DFT results

* KLiHgF6 [P312], (11-20) surface, 5.4 Å film: vdW-DF-cx VBM depth below vacuum 8.06 eV
* orthorhombic ordered Hg₀.₄Zn₀.₆Se [Imm2, No. 44], (100) surface, film 4.1 angstroms in thickness: DFT-LDA VBM depth below vacuum 5.84 eV
* tetragonal rubidium calcium chloride [P4/mbm, No. 127], (100) surface, film 3.7 angstroms in thickness: r2SCAN meta-GGA VBM depth below vacuum 6.88 eV
* tetragonal AgCd₂AlS₄ [I4̄2m, No. 121], (100) surface, film 11.5 angstroms in thickness: DFT-LDA VBM depth below vacuum 6.27 eV
* cubic CsVCl₆ [F4̄3m, No. 216], (110) surface, film 17.7 angstroms in thickness: DFT-LDA VBM depth below vacuum 7.13 eV
* RbNaTlBi [R3m], (11-20) surface, 5.3 Å film: DFT-LDA VBM depth below vacuum 2.18 eV
* trigonal Cd₅ZnTe₆ [P31m, No. 157], (101̄0) surface, film 13.6 angstroms in thickness: r2SCAN meta-GGA VBM depth below vacuum 5.55 eV
* orthorhombic MgVO₃ [Cmcm, No. 63], (110) surface, film 18.6 angstroms in thickness: GGA-PBEsol VBM depth below vacuum 3.87 eV
* monoclinic Ba₇Sb₄O [C2/m, No. 12], (001) surface, film 9.7 angstroms in thickness: HISS+SOC VBM depth below vacuum 3.06 eV
* trigonal CaAg₂S₂ [P3̄m1, No. 164], (112̄0) surface, film 10.3 angstroms in thickness: LDA+SOC VBM depth below vacuum 4.91 eV
* zincblende indium phosphide [F4̄3m, No. 216], (110) surface, film 14.5 angstroms in thickness: WC VBM depth below vacuum 5.12 eV; vs measured: ionisation energy 5.69 eV ((110) face, photothreshold)
* monoclinic Cs₂SrSn₂S₄ [C2/m, No. 12], (100) surface, film 7.9 angstroms in thickness: DFT-LDA VBM depth below vacuum 4.76 eV
* orthorhombic RbBa₂TaO₅ [Immm, No. 71], (010) surface, film 12.9 angstroms in thickness: HSE06 hybrid DFT VBM depth below vacuum 5.48 eV
* monoclinic AuGaS₂ [Cc, No. 9], (010) surface, film 16.8 angstroms in thickness: DFT-LDA VBM depth below vacuum 6.02 eV
* monoclinic ordered Cs₀.₆Rb₀.₄I [C2/m, No. 12], (100) surface, film 15.3 angstroms in thickness: r2SCAN meta-GGA VBM depth below vacuum 5.04 eV
* trigonal TlNiGaF₆ [P312, No. 149], (112̄0) surface, film 10.4 angstroms in thickness: GGA-PBEsol VBM depth below vacuum 6.18 eV
* rhombohedral NaTbSe₂ [R3̄m, No. 166], (112̄0) surface, film 8.2 angstroms in thickness: HSE06 hybrid DFT (remark: doubtful: this k-mesh is coarse for a metal) VBM depth below vacuum 5.32 eV
* CsAgBr₂, thin (100)-oriented layer, ~10 Å thick: PBEsol+D3(BJ) VBM depth below vacuum 5.32 eV
* RbScS2 [R-3m], (11-20) surface, 9.5 Å film: WC VBM depth below vacuum 3.86 eV
* orthorhombic Cs₂AgNbS₄ [Fddd, No. 70], (010) surface, film 7.0 angstroms in thickness: HISS+SOC VBM depth below vacuum 5.51 eV
* Co₂TeO₃Cl₂, N at the O position (site 2 of 2) in a sheet, sublattice concentration 1/12: r2SCAN meta-GGA VBM depth below vacuum 6.54 eV
* cubic potassium hexafluoronickelate(IV) [Fm3̄m, No. 225], (110) surface, film 11.4 angstroms in thickness: GGA-PBEsol VBM depth below vacuum 7.90 eV
* HfSe3, sheet: vdW-DF3-opt2 VBM depth below vacuum 5.53 eV
* tetragonal Fr₂MgF₄ [I4/mmm, No. 139], (100) surface, film 4.2 angstroms in thickness: r2SCAN meta-GGA VBM depth below vacuum 6.47 eV
* tetragonal Cs₂TiBr₅I [I4mm, No. 107], (100) surface, film 15.3 angstroms in thickness: GGA-PBEsol VBM depth below vacuum 5.99 eV
* orthorhombic SrMg₂O₃ [Immm, No. 71], (100) surface, film 10.0 angstroms in thickness: optB88-vdW VBM depth below vacuum 4.32 eV
* Na2LiRhH6 [Fm-3m], (110) surface, 7.6 Å film: MS-B86bl VBM depth below vacuum 5.50 eV
* orthorhombic ordered In₀.₆Al₀.₄As₀.₈Sb₀.₂ [Imm2, No. 44], (100) surface, film 8.5 angstroms in thickness: DFT-LDA VBM depth below vacuum 5.10 eV
* orthorhombic InTiF₅ [Imm2, No. 44], (010) surface, film 8.9 angstroms in thickness: GGA-PBEsol VBM depth below vacuum 6.89 eV
* Cs2ZrCl4Br2 [C2/m], (100) surface, 12.8 Å film: GGA-PBEsol VBM depth below vacuum 6.13 eV
* monoclinic ordered In₀.₇₅Ga₀.₂₅P₀.₂₅As₀.₇₅ [Cm, No. 8], (010) surface, film 4.2 angstroms in thickness: GGA-PBEsol VBM depth below vacuum 5.22 eV
* Hf₂ZrS₂Se₄, neutral antisite S on the Se sublattice (next to 2 Hf and 1 Zr) in a sheet, 27-atom host supercell: r2SCAN meta-GGA VBM depth below vacuum 6.17 eV